DFT results

GaSF, nanosheet by PBEsol => electron affinity χ 4.7 eV
Ba₃Pd₇In₂ (C2/m), (100)-oriented surface, 14.0 Å film by r2SCAN => surface energy 0.9 J/m^2
Pd₂Ni₂AgIn₅ (P3m1), (112̄0)-oriented surface, 6.6 Å film by r2SCAN+rVV10 => workfunction 4.5 eV
Ni₃CuAl₆ (P3m1), substitutional Ga on the Al site (Ga_Al) (site 1 of 6), 16.7% Ga by vdW-DF-cx => density of states N(E) averaged over approximately EF ± 0.4 eV 0.225 states/eV per atom
Al₄N₃P (P3m1), neutral N vacancy (V_N) (site 1 of 3), 32-atom cell by PBEsol => density of states N(E) averaged over approximately EF ± 0.4 eV 0.143 states/eV per atom
LiBaSr₃Bi₃O₁₂ (R3̄m) by r2SCAN => cell volume per atom 15 Å³ per atom
BaRh₂Sb (R3̄m), (101̄0)-oriented surface, 6.5 Å film by PBEsol => workfunction 3.6 eV
In₃Al₅N₈ (Cm), substitutional Pb on the Al site (Pb_Al) (site 4 of 5), 1 in 10 by HSE06 => theoretical widest band gap in the vicinity of the Fermi level 1.278 eV, theoretical E_LUMO − E_HOMO 0.000 eV
Hf₂MoPt (Fm3̄m), substitutional Zn on the Pt site (Zn_Pt), 1 in 8 by optB86b-vdW => density of states N(E) averaged over approximately EF ± 0.4 eV 0.454 states/eV per atom
Y₂I₃ (C2/m), neutral Y vacancy (V_Y) (9-fold site), 30-atom cell by HSEsol => theoretical widest band gap in the vicinity of the Fermi level 0.356 eV, theoretical E_LUMO − E_HOMO 0.247 eV, net spin magnetisation per cell 3 μ_B, maximum local spin moment 0.570 μ_B
Co₄Pt₃Ni (Immm), (010)-oriented surface, 5.6 Å film by HSE06 (remark: doubtful: the cells may be in different spin or electronic states, so their differences needn't come from the stated change) => density of states N(E) averaged over approximately EF ± 0.2 eV 0.298 states/eV per atom, electron spin polarization in an energy window around EF -6.33 %, maximum local spin moment 2.483 μ_B
Y2Cu2Ga (Cmmm), (100) surface, 8.1 Å film by r2SCAN => surface energy 1.4 J/m^2
Ta₃In₂Se₆ (R32), (101̄1)-oriented surface, 5.0 Å film by PBEsol => theoretical band gap Eg 0.0 eV
skutterudite iridium triarsenide, substitutional Pd on the Ir site (Pd_Ir), 1 in 8 by HSE06 (remark: doubtful: it includes the strain energy of another functional's geometry) => substitutional energy 1.9 eV
scandium monosulfide (P6₃/mmc) by r2SCAN => formation energy -2.1 eV/atom [measured: ScS (NaCl type, Fm-3m): formation enthalpy = -413 kJ/mol (298 K)]
Au3Ge2 (P-1), (100) surface, 14.7 Å film by PBEsol => surface energy 0.7 J/m^2
SnSSe (P6₃mc) by r2SCAN+D3(BJ) => cell length a 3.745 Å, unit-cell edge length c 12.13 Å
stannite-type Cu₂CdSnTe₄, substitutional Ti on the Cd site (Ti_Cd), 1 in 4 by vdW-DF2 (remark: doubtful) => net spin magnetisation per cell 0.452 μ_B, maximum local spin moment 0.378 μ_B
In₂Al₂P₃As (Cm), substitutional Sn on the As site (Sn_As), 1 in 4 by r2SCAN+D3(BJ)-ATM (remark: doubtful: the moment doesn't fit the electron count, so bands are partly filled on this k-mesh) => net spin magnetisation per cell 0.631 μ_B, maximum local spin moment 0.097 μ_B
Fe2CoSn (F-43m) by r2SCAN+rVV10 => density of states N(E) averaged over approximately EF ± 0.4 eV 0.713 states/eV per atom, electron spin polarization in an energy window around EF -50.90 %, maximum local spin moment 2.945 μ_B
ThCu₂P₂ (P3̄m1), (112̄0)-oriented surface, 5.9 Å film by HSE12s => theoretical band gap Eg 0.5 eV
FePt₂, film with its surfaces parallel to the (101̄0) planes, about 13 Å thick, with Ru for the outermost Fe by PBEsol => average distance from each atom to its closest neighbor 2.587 Å, z_max − z_min of the atomic positions 10.94 Å, substituent–host nearest-neighbor distance in the film 2.564 Å
InPbClI₂ (Cmcm), nanosheet, 2 layers by r2SCAN+rVV10 => hole conductivity effective mass (directional harmonic mean) 3.014 m_0
ZrPtNi₂Pd₂ (Imm2) by HSE06 => density of states N(E) averaged over approximately EF ± 0.4 eV 0.524 states/eV per atom, isotropic shear modulus μ (Hill approximation) 80.56 GPa, Young's modulus (Voigt–Reuss–Hill average) 213.4 GPa, largest normal-mode wavenumber at the simulation cell's Brillouin-zone center 358.8 1/cm, Poisson's ratio (Hill) 0.325, longitudinal sound speed in the polycrystalline material 5.110 km/s
Ti3PtSe6 (R-3), neutral Pt-on-Se antisite, 30-atom cell by r2SCAN+SOC (remark: doubtful: the average over energy may be far from the value at the Fermi level itself, and can even change the other way) => density of states N(E) averaged over approximately EF ± 0.4 eV 0.506 states/eV per atom
Pb₄SnGeBr₁₂ (C2/m) by r2SCAN+rVV10+SOC (remark: doubtful: it includes the strain energy of another functional's geometry) => enthalpy of mixing ΔH_mix from the R3̄m end members Pb₂SnBr₆ and Pb₂GeBr₆ -0.706 meV atom⁻¹
Ba₃SnN (P6₃/mmc) by r2SCAN+SOC (remark: doubtful: it includes the strain energy of another functional's geometry) => formation energy -0.7 eV/atom
Au₂Al (Pnma), (100)-oriented surface, 6.8 Å film by PBEsol => workfunction 4.7 eV
Co₃Cu₃S₈ (R3̄m), neutral Cu antisite on the Co site (Cu_Co), 28-atom cell by LDA => density of states N(E) averaged over approximately EF ± 0.4 eV 0.684 states/eV per atom
Cd5ZnS4Te2 (P3m1), P substituting for Te (site 2 of 2), 1 in 8 by HSE06 (remark: doubtful: the run may have ended in a false, metastable or unconverged electronic or spin state) => theoretical widest band gap in the vicinity of the Fermi level 0.602 eV, net spin magnetisation per cell 0.000 μ_B, maximum local spin moment 0.000 μ_B
Sr₂SbBr (I4₁/amd), (101)-oriented surface, 5.8 Å film by r2SCAN => surface energy 0.4 J/m^2
MgCd₄O₅ (I4/mmm), (110)-oriented surface, 6.9 Å film by HSE06 => ionization potential (IP) 5.3 eV